DFT results

La2GaAlS6 in C2/m
functional: PBE
electron effective mass: 0.43 m_0

MnS in I-4m2, biaxially strained by +1% in the (001) plane
functional: r2SCAN+rVV10
max. atomic spin moment ms: 4.254 μ_B
experimental value: unstrained MnS (α, Fm-3m): ordered moment = 5 μB (for Mn, 4.2 K)